Computed values

Task: estimate the hybrid DFT (HSE06) result for CsBeSbSe₃ in P2₁/c.
Answer: theoretical band gap 2.85 eV

Q: What does hybrid DFT (HSE06) give for PbTi3O7 in P21/m?
A: The theoretical band gap is 3.41 eV.

Q: What does DFT (r2SCAN) give for Ta₄Ga₂C in P3̄m1?
A: The theoretical band gap is 0.00 eV.

Q: What does DFT (r2SCAN) give for Sr₃In₂P₄ in C2/c?
A: The theoretical band gap is 1.52 eV.